First-principles data

Q: What does r2SCAN+rVV10 give for monoclinic YMo2N5 (C2/c, no. 15)?
A: The heat of formation is -1.00 eV per atom.

Task: estimate the r²SCAN result for triclinic BaGa2GeTe5 (P-1, no. 2).
Answer: heat of formation -0.71 eV per atom

Q: What does r²SCAN give for trigonal CaZrO (P3m1, no. 156)?
A: The heat of formation is -1.97 eV per atom.

Task: estimate the r2SCAN+rVV10 result for monoclinic Bi2Pd3S6 (C2/m, no. 12).
Answer: heat of formation -0.40 eV per atom

Q: What does r2SCANh give for monoclinic TeO3 (C2/c, no. 15)?
A: The heat of formation is -0.64 eV per atom.
As measured, TeO3 (R-3c) has a formation enthalpy of -348 kJ/mol (298 K).

Task: estimate the r2SCAN+rVV10 result for tetragonal Ba3MgO4 (P4/nmm, no. 129).
Answer: heat of formation -2.86 eV per atom

Task: estimate the r²SCAN result for orthorhombic LuNbO3 (Ima2, no. 46).
Answer: heat of formation -3.29 eV per atom

Task: estimate the r²SCAN result for orthorhombic Zr3Nb2Sn2Si (Ima2, no. 46).
Answer: heat of formation -0.60 eV per atom

Q: What does r²SCAN give for orthorhombic YScMnNiIr (Pmmm, no. 47)?
A: The heat of formation is -0.54 eV per atom.

Task: estimate the r2SCAN+U result for monoclinic CaVO3 (P2_1/c, no. 14).
Answer: heat of formation -2.95 eV per atom

Q: What does r2SCAN+rVV10 give for RbMn2AsTe (I4mm)?
A: The heat of formation is -0.77 eV per atom.

Task: estimate the r²SCAN result for monoclinic SrCa2In2N4 (C2/c, no. 15).
Answer: heat of formation -0.57 eV per atom

Q: What does r²SCAN give for orthorhombic AlGe (Pmma, no. 51)?
A: The heat of formation is 0.03 eV per atom.

Task: estimate the r²SCAN result for Y2MgO4 (Imm2).
Answer: heat of formation -3.54 eV per atom

Q: What does r²SCAN give for trigonal MnCoAl (P-3m1, no. 164)?
A: The heat of formation is -0.35 eV per atom.

Task: estimate the r2SCAN+rVV10 result for monoclinic KFeSeS (Cc, no. 9).
Answer: heat of formation -0.97 eV per atom

Q: What does r²SCAN give for cubic Fe2Ru3IrSn2 (Pn-3m, no. 224)?
A: The heat of formation is -0.14 eV per atom.

Q: What does r²SCAN give for CeTiGe2 (P4/mmm)?
A: The heat of formation is -0.62 eV per atom.

Task: estimate the r²SCAN result for trigonal MgHf2Ta4N8H2 (P-3m1, no. 164).
Answer: heat of formation -1.30 eV per atom

Q: What does r²SCAN give for triclinic AlVO4 (P-1, no. 2)?
A: The heat of formation is -2.80 eV per atom.

Task: estimate the HSE result for orthorhombic In5Al7O18 (P222_1, no. 17).
Answer: heat of formation -2.47 eV per atom

Q: What does r²SCAN give for tetragonal MnCoIrSi (P4/nmm, no. 129)?
A: The heat of formation is -0.57 eV per atom.

Task: estimate the r²SCAN result for monoclinic Mg2CrAu (C2/m, no. 12).
Answer: heat of formation -0.15 eV per atom

Task: estimate the r²SCAN result for monoclinic InTi3N5 (Cm, no. 8).
Answer: heat of formation -1.21 eV per atom

Task: estimate the r2SCAN+rVV10 result for Mn5PtAs2 (I4/mmm).
Answer: heat of formation -0.45 eV per atom

Q: What does r²SCAN give for tetragonal VCrZn (P4/nmm, no. 129)?
A: The heat of formation is 0.03 eV per atom.

Task: estimate the r2SCAN+rVV10 result for triclinic Si3S7 (P1, no. 1).
Answer: heat of formation -0.66 eV per atom

Task: estimate the r2SCAN+rVV10 result for monoclinic Ge2Se3 (C2, no. 5).
Answer: heat of formation -0.24 eV per atom

Q: What does r²SCAN give for orthorhombic CsFeSiO4 (Pmc2_1, no. 26)?
A: The heat of formation is -2.36 eV per atom.

Q: What does r2SCAN+rVV10 give for tetragonal BeGe2P2 (I4_1/amd, no. 141)?
A: The heat of formation is -0.23 eV per atom.

Task: estimate the r²SCAN result for tetragonal CoAl3 (P4_2/mnm, no. 136) (no spin).
Answer: heat of formation -0.33 eV per atom
Measurements on CoAl3 (phase not stated) find a formation enthalpy of -36.4 kcal/mol (298 K).

Q: What does r²SCAN give for cubic Lu3CdN (Pm-3m, no. 221)?
A: The heat of formation is -1.00 eV per atom.